Simulation summary

formula & symmetry & functional & result \\
\hline
IrAlSi & F-43m & r2SCAN & volume 15.8 Å³/atom \\
Ge: the Ge(001) surface with 1 Cl, 1 Ge, 1 S and 2 H added, structure eb63f7 & - & PBEsol & energy from the start -2.49 eV \\